Al(C2H5)2 on Al/Ni-terminated NiAl(110)
functional: rev-vdW-DF2
remark: this method missed its lab check
formation energy E_f with respect to solid aluminum and gaseous CH4 and H2: 1.61 eV

cyclo-CH2CH2CHCHCH adsorbed on the Al/Sc-terminated Al3Sc(111) surface
functional: optB88-vdW//rev-vdW-DF2
remark: the same calculation in rev-vdW-DF2 missed its lab check
formation energy ΔE_f with respect to gaseous CH4 and H2: 4.52 eV

AlHCl adsorbed on the Ir(111) surface
functional: rev-vdW-DF2
remark: this method missed its lab check; a bond is so stretched that an adsorbate may be little more than its pieces
energy of formation from Al(s) and HCl(g): -3.75 eV

Mo(HF)NF4(ads) on β-Mo2N(001) (Mo/N-term.)
functional: rev-vdW-DF2
remark: this method missed its lab check; some starts fell apart, so it may be short-lived
formation energy taking Mo(s), HF(g), NH3(g) and H2(g) as the reference states: -4.30 eV